barium silver ruthenium oxide Ba$_{3}$AgRu$_{2}$O$_{9}$ (space group P6$_{3}$/mmc, no. 194) by HSE06 -> theoretical band-gap energy 0.00 eV
Ti2Si3S (space group Cmcm), (010) surface by r2SCAN (remark: on (010), next to S and Ti) -> r2SCAN E$_{act}$ for surface dissociation of H$_{2}$ (gas-phase initial state) 1.42 eV, transition-state (TS) energy for H$_{2}$ splitting at the r2SCAN level 1.42 eV, H$_{2}$ dissociated-state energy with the fragments next to each other (r2SCAN meta-GGA) 1.11 eV
WTeO$_{6}$ (space group P2$_{1}$/c, no. 14) by r2SCAN+U -> surface oxygen vacancy formation energy -0.20 eV
cesium tin fluoride Cs$_{4}$SnF$_{3}$ (space group I-43m, no. 217) by DD-RSH-CAM -> theoretical DD-RSH-CAM band gap 3.68 eV
scandium cobalt antimonide Sc$_{6}$CoSb$_{2}$ (space group P-62m, no. 189) by r2SCAN -> rigidity modulus 46 GPa, elastic modulus 116 GPa
yttrium hafnium gallium nitride YHf$_{2}$GaN (space group Cmcm, no. 63), (011) surface by r2SCAN -> surface energy γ 1.71 J/m2
rhenium technetium oxide ReTc$_{3}$O (space group P-3m1, no. 164) by r2SCAN -> formation enthalpy -0.49 eV/atom
Na$_{2}$SiH$_{6}$ (space group P4$_{2}$/mnm, no. 136) by r2SCAN -> atomic volume 10.9 Å³/atom